DFT results

[one-shot HSE06 on r2SCAN+rVV10 orbitals and geometries] polar o-phase (Pca21) ZrO2 (110) film with 8 layers of metal ions and vacuum on both sides, polar axis c, with 3 × (O added as a peroxide) on each face per 37 Å² cell (remark: this method missed its lab check; the k-mesh can miss a band edge): E_vac − E_VBM(bulk) averaged over both surfaces = 8.83 eV
[one-shot HSE06 on r2SCAN+rVV10 orbitals and geometries] a free-standing (-111) film of 6 cation layers cut from monoclinic (P21/c) HfO2, bare, doped with 2 N for O and 1 O vacancy per 44 Å² cell, dopants in the second cation layer (remark: not checked against measurements; the k-mesh can miss a band edge): ionization potential (IP) at the face nearest the dopants = 7.68 eV, ionization potential on the side away from the dopants = 7.35 eV, electron affinity of the surface near the dopants = 3.22 eV, electron affinity Eea of the film face away from the dopants = 2.89 eV, calculated bandgap (counting any surface states) = 4.46 eV
[r2SCAN+rVV10] polar o-phase (Pca21) Hf0.5Zr0.5O2 (010) film with 6 layers of metal ions and vacuum on both sides, polar axis c, Hf and Zr in alternate planes, with 2 × (O replaced by NH) on each face per 27 Å² cell (remark: not checked against measurements; sensitive to the arrangement of H; the k-mesh can miss a band edge): mean ionization potential (IP) of the top and bottom surfaces = 5.64 eV, electron affinity χ (two-surface average) = 1.93 eV, calculated bandgap (counting any surface states) = 3.71 eV